## CsSn₂Br₅ in I4/mcm, No. 140, p-type conduction
r²SCAN with spin–orbit coupling results
Seebeck coefficient at 300 K and a carrier concentration of 1e+18 cm⁻³: 710 μV/K
Seebeck coefficient at 300 K and a carrier concentration of 1e+19 cm⁻³: 512 μV/K
Seebeck coefficient at 300 K and a carrier concentration of 1e+20 cm⁻³: 315 μV/K
Seebeck coefficient at 300 K and a carrier concentration of 1e+21 cm⁻³: 131 μV/K